{"formula": "CaGe₂B₆", "sg": "R3m, No. 160", "xc": "DFT-r2SCAN", "ΔE_f [eV/atom]": -0.15}
{"formula": "Zr₃Zn", "sg": "P4/mmm, No. 123", "xc": "DFT-PBEsol", "bulk modulus B [GPa]": 105}
{"formula": "2H-molybdenum(IV) selenide", "sg": "P6₃/mmc, No. 194", "xc": "PBEsol, with HSE06's band energies", "percentage of hole resistivity due to acoustic phonon scattering (rounded to the nearest 5%) [%]": 60, "hole momentum relaxation time [fs]": 82, "hole mobility μ_h along the tetragonal, trigonal or hexagonal c axis [cm² V⁻¹ s⁻¹]": 100, "mobility of holes along the most favourable axis, computed using full matrix elements [cm² V⁻¹ s⁻¹]": 180, "magnitude of the Seebeck coefficient at a hole concentration of 10¹⁸ cm⁻³ in that model [μV K⁻¹]": 440, "valence-band DOS mass m*_DOS based on HSE06 band energies [mₑ]": 0.90}
{"formula": "SrErAl₃SiO₃N₄", "sg": "P6₃mc, No. 186", "xc": "DFT-r2SCAN", "density ρ [g cm⁻³]": 4.89, "signed distance to the hull of all other phases (positive above) [meV per atom]": 48}
{"formula": "Ac₄IrCTeI", "sg": "P3m1, No. 156", "xc": "DFT-r2SCAN", "V/N [Å³/atom]": 33.1}
{"formula": "CaTi₃N₄", "sg": "P6₃/mmc, No. 194", "xc": "DFT-r2SCAN", "minimum plasma energy over polarizations [eV]": 3.31, "fraction of incident solar radiation absorbed by a flat surface [%]": 49, "visible light transmission (VLT) at 200 nm film thickness [%]": 2, "reflectance at 555 nm [%]": 17, "reflectivity difference ΔR between polarisations at λ = 555 nm [points]": 1}
{"formula": "Ca₇Rh", "sg": "R3̄m, No. 166", "case": "spin polarisation off", "xc": "DFT-r2SCAN", "V/N [Å³/atom]": 38.7}
{"formula": "LiNbMoO₆", "sg": "R3, No. 146", "xc": "r2SCANh", "static dielectric constant ε_0": 19.2}
{"formula": "Hf3Ti2SnB8", "sg": "P-6m2", "xc": "DFT-r2SCAN", "bulk modulus B [GPa]": 215}
{"formula": "PrAuAl", "sg": "Pnma, No. 62", "xc": "DFT-r2SCAN", "remark": "4f moments left out", "magnetization M [μB/atom]": 0.00}
{"formula": "Y₂Bi₂O₇", "sg": "P2₁, No. 4", "xc": "DFT-r2SCAN", "density ρ [g cm⁻³]": 7.34, "signed distance to the hull of all other phases (positive above) [meV per atom]": 76, "E_coh [eV/atom]": 5.29}
{"formula": "LuMoO₄", "sg": "C2/c, No. 15", "xc": "r2SCAN+U", "largest local moment [Bohr magnetons]": 0.49, "magnetisation μ_0M [T]": 0.00, "energy by which FM order is favored over the best competing order [meV per magnetic atom]": -3}